We ran r2SCAN+rVV10 on AlInBN₃ [P3m1, no. 156] and found that its electron effective mass is 0.28 mₑ.

When ScYO3 [R3c] (-2.25% uniaxial strain along [0001]) is calculated with mBJ, the directionally averaged hole effective mass (harmonic mean) is 1.855 mₑ.